MoNi (space group R-3m) by LAK => D(E) averaged from about 0.2 eV below to about 0.2 eV above E<sub>F</sub> 1.129 states/eV per atom, mean magnitude of the group velocity on the Fermi surface 4.521 10⁵ m/s
Ca<sub>4</sub>InBi (space group P4mm) by r2SCAN => mean atomic volume 33.9 Å3/atom
Na<sub>2</sub>Si<sub>2</sub>O<sub>5</sub> (space group Ccc2) by r2SCAN (remark: doubtful) => hole eff. mass (directional harmonic avg.) 3.908 m_0
WTiO<sub>4</sub> (space group I-4m2), under biaxial strain of +3% in the (001) plane, other dimensions fixed by LDA => D(E) averaged from about 0.2 eV below to about 0.2 eV above E<sub>F</sub> 0.390 states/eV per atom, energy relative to the unstrained structure 41.20 meV atom⁻¹, average in-plane stress (tensile positive) 19.54 GPa